HSE06 run on tetragonal O5Os2P (I41/amd) (remark: doubtful: it includes the strain energy of another functional's geometry) finished: formation energy = -1.07 eV per atom
r²SCAN run on Mg2Au2Ga (Immm), +3% biaxial strain in the (010) plane finished: volume = 19.4 Å³ per atom
rev-vdW-DF2 run on rhombohedral Pd2Se3 (R-3m) finished: density of states within about 0.2 eV of the Fermi level = 0.348 states/eV per atom
MACE-MPA-0 (machine-learned potential) run on cubic Al4MgY (F-43m) finished: longitudinal speed of sound in a polycrystal = 6.038 km/s, transverse speed of sound in a polycrystal = 3.183 km/s, elastic Debye temperature = 393.3 K
r²SCAN run on tetragonal zircon BiVO4 (I41/amd), +2.4% biaxial strain in the (001) plane, other dimensions held finished: electron effective mass = 1.48 electron masses
LDA run on monoclinic Cl4H2Sn2 (P21/c) (remark: doubtful: it relaxed to a cell whose proportions differ from the given one's by over 8%) finished: hole mass (harmonic mean over directions) = 1.499 m_e
LAK run on monoclinic HfS4V (C2/m) finished: magnetic moment = 0.17 μB per atom
PET-OMat-S (machine-learned potential) run on tetragonal Cu3Nb2 (I4/mmm) finished: formation energy = 0.16 eV per atom
PBEsol run on rhombohedral Cl3PbRb (R-3c), same cell size and shape as RbPbBr3 finished: hole mass (harmonic mean over directions) = 0.328 m_e
LDA run on trigonal Ga2Ir3Ti5 (P3m1) finished: calculated band gap = 0.00 eV
r2SCAN-L run on hexagonal SnTe2 (P-6m2) (remark: doubtful: it includes the strain energy of another functional's geometry) finished: formation energy = -0.02 eV per atom
AM05 run on chalcopyrite CuBSe2 (I-42d), at 3 GPa finished: hole mass (harmonic mean over directions) = 0.360 m_e
HSE06 run on orthorhombic PbRh2Sn3 (Fmm2) finished: calculated band gap = 0.00 eV
MVS run on rhombohedral B2GaLuO6 (R-3) finished: hole mass (harmonic mean over directions) = 1.851 m_e
PBEsol run on TaVGe (Imma), -2.4% uniaxial strain along [100], other dimensions held finished: density of states within about 0.2 eV of the Fermi level = 0.689 states/eV per atom, energy relative to the unstrained cell = 8.561 meV/atom, uniaxial stress, positive in tension = -8.099 GPa
PBEsol run on Au6CdPb (Pmm2) finished: elastic Debye temperature = 114.8 K
r²SCAN run on monoclinic Cd8S3SeTe4 (C2), same cell size and shape as Hg8SeS3Te4 finished: hole mass (harmonic mean over directions) = 0.264 m_e
r²SCAN run on Ag2HgSnS3Se (Pm) finished: volume = 26.1 Å³ per atom
PBEsol run on orthorhombic CoSc2Ta (Imm2), (010) biaxial strain, ε = +2% finished: density of states within about 0.2 eV of the Fermi level = 0.939 states/eV per atom, mean Fermi velocity = 2.561 10⁵ m/s, energy relative to the unstrained cell = 9.585 meV/atom, mean in-plane stress, positive in tension = 4.178 GPa
HSE06 run on trigonal AlBiHK (P3m1) finished: calculated band gap = 1.32 eV
MACE-MPA-0 (machine-learned potential) run on orthorhombic GeLaNO2 (Pmma) (remark: without LO-TO splitting) finished: highest zone-center phonon = 864 cm⁻¹
PBEsol run on monoclinic CdPbSSe (Cm) finished: formation energy = -0.50 eV per atom
optB88-vdW run on tetragonal Bi2NbSi2Zr (P4mm) (remark: doubtful) finished: density of states within about 0.2 eV of the Fermi level = 0.322 states/eV per atom
PBEsol run on BaPd5 (P6/mmm) finished: formation energy = -0.32 eV per atom